Calculated properties

| Compound | Space group | Case | Theory | Atomic volume [Å³ per atom] |
|---|---|---|---|---|
| Pb3ZrTi2O9 | Pmm2 | +1.5% uniaxial strain along [100] | DFT-LDA | 13 |